First-principles data

According to r2SCAN, a free-standing [2-1-10] NW (diameter 0.94 nm) of Ru (P6$_{3}$/mmc) (14-atom repeat unit) (remark: magnetic here, unlike the bulk, perhaps spuriously; functionals differ widely on its moments; its moments gain little, and may vanish with more k-points) has a highest atom-resolved magnetic moment of 0.64 μB, a minimum local magnetic moment (negative if antiparallel to the largest) of -0.18 μB and a signed sum of atomic magnetic moments in the 14-atom cell of 1.72 μB. At the RPBE//r2SCAN+rVV10 level, the reaction CoH* + Cl* → Co vacancy + CoHCl(g) at a top Co atom (originally bonded to 5 Cl) on CoCl$_{2}$ (10-14) (surface unit cell of 1.49 nm²) (remark: not checked against measurements; a structure isn't fully relaxed; another spin state is close in energy) shows an energy change on desorption of the etch product of 1.23 eV. According to PBE0-D3(BJ)//ωB97X-D3(BJ), the gas-phase dissociative electron attachment e⁻ + HfMe2 → HfMe + CH3⁻ (remark: not checked against measurements; the spin-orbit correction may lower a closed shell slightly too much) has a thermodynamic threshold energy at 0 K of 3.14 eV. At the rev-vdW-DF2 level, the reaction SiCl4* → SiCl3* + Cl* on Si-terminated NbSi2(10-12) (remark: this method missed its lab check) shows an activation energy from the adsorbed reactant of 0.45 eV and an apparent activation energy relative to the gas-phase reactant of 0.04 eV. At the PBEsol level, monoclinic HfO$_{2}$ (P21/c) with compensating vacancies on 1.56% of the O sites and 6.25 cat.% Al successively filling adjacent cation planes perpendicular to the b axis of the polar phase (supercell of Hf$_{30}$Al$_{2}$O$_{63}$, σ$_{ij}$ = 0 for all components) (remark: not checked against measurements) shows a direction-averaged optical permittivity of 4.83. According to RPBE on rescaled r2SCAN geometries, a free-standing [100] NW (diameter 1.09 nm) of NiSi (Pnma) (modeled as a periodic Ni$_{20}$Si$_{20}$ cell of 40 atoms) (remark: not checked against measurements; partly reconstructed from the ideal cut) has an energy per atom relative to the bulk crystal at 0 K of 0.437 eV/atom and an excess energy per unit nominal surface area at 0 K of 1.55 J m⁻². At the r2SCAN level, the Σ9 (111)/(-1-15)[1-10] asymmetric tilt grain boundary in rock-salt HfN (remark: a lower structure may exist) shows a distance from the centre of the largest interstitial void to the nearest atomic nucleus of 2.16 Å. At the r2SCAN on r2SCAN+rVV10 geometries level, an I atom (in HfI3; bonded to Hf) of reacted HfI4 (split into HfI3 (on Ir and O) and I (on Ir)) on 0.25 ML O(fcc)/Ir(111)-(2×2) (adsorbed at a surface density of 0.98 × 10¹⁴ per cm²) (remark: other products may be lower) shows a ground-state Bader charge of I of -0.55 e. At the ωB97M-V//ωB97X-D3(BJ) level, gaseous Nb(OMe) (name: methoxoniobium) shows a Nb 5s weight in the excess-electron MO of the relaxed anion of 87 %, a proportion of the added electron's orbital lying outside the occupied shells of the free atoms at the optimized anion geometry of 9 % and a root-mean-square radius of the excess electron's orbital at the optimized anion geometry of 2.8 Å. At the rev-vdW-DF2 level, SiI$_{3}$CH$_{2}$CHCH$_{2}$ dissociation into CH$_{2}$CHCH$_{2}$ and SiI$_{3}$ on the Si-terminated (011) surface of PtSi (lattice axes b < a < c) (remark: this method missed its lab check; a much lower path may exist; only an estimate, as no saddle converged) shows an activation energy from the adsorbed reactant of 1.40 eV and an apparent activation energy relative to the gas-phase reactant of -0.63 eV. At the optB88-vdW//rev-vdW-DF2 level, *HCN → *CN + *H over Cu(111) (remark: the same calculation in rev-vdW-DF2 missed its lab check) shows an activation energy from the adsorbed reactant of 1.03 eV and an apparent activation energy relative to the gas-phase reactant of 0.66 eV. According to B2GP-PLYP-D3(BJ)//ωB97X-D3(BJ), gaseous WOF2 (name: difluorooxotungsten) has a singlet-to-triplet electronic energy change of 0.30 eV. According to r2SCAN+rVV10, an isolated slab with 8 metal-atom layers built from bulk P42/nmc Hf$_{0.5}$Zr$_{0.5}$O$_{2}$ in the (100) orientation (indexed using lattice parameters 3.6, 3.6 and 5.2 Å, Hf planes alternating with Zr planes, 1 exchange(s) of type O → 2 F per 37 Å² on each of the two surfaces) (remark: not checked against measurements; it may have no barrier to the lower form; only metastable) has an average bond length d$_{avg}$ in cation layer 1 from the surface (mean of both sides of the slab) of 2.076 Å, an average bond length d$_{avg}$ in cation layer 2 from the surface (mean of both sides of the slab) of 2.156 Å, an average bond length d$_{avg}$ in cation layer 3 from the surface (mean of both sides of the slab) of 2.144 Å and an average bond length d$_{avg}$ in cation layer 4 from the surface (mean of both sides of the slab) of 2.154 Å. At the HSE06 on r2SCAN geometries level, an H atom (neighbours Ga at 2.18 Å (which has 4 O); nearest O at 2.31 and 2.44 Å) with the most spin in its sphere at interstitial H (charge 0; as H on metal; nearest metals Ga at 2.2 Å, In at 2.8 Å, Ga at 2.8 Å, Ga at 3.0 Å and Ga at 3.1 Å) in In-Ga-O in the amorphous phase (In:Ga at. ratio 1:5) (remark: a learned potential made the glass; the structure isn't a minimum in HSE06; this form is never the stable one in HSE06) shows an isotropic ¹H HFCC of 1305 MHz, an A$_{min}$(¹H) (hyperfine principal value of smallest magnitude) of 1301 MHz, a ¹H hyperfine interaction along the principal axis of second-strongest coupling of 1303 MHz and a principal value of A(¹H) with the largest magnitude of 1312 MHz. At the ωB97M-V//ωB97X-D3(BJ) level, the gas-phase electron-impact dissociative ionization e + CHFCl$_{2}$ → CFCl$_{2}$⁺ + H + 2e shows a thermodynamic threshold energy at 0 K of 12.22 eV. At the LDA on PBEsol geometries level, vacancies created by randomly removing Ru atoms in Ru$_{2}$Al$_{3}$ (I4/mmm) (c = 3.0/100 per lattice site, or 8% relative to Ru sites only) shows an electronic density of states at the Fermi energy, N(E$_{F}$) of 0.31 states/(eV atom).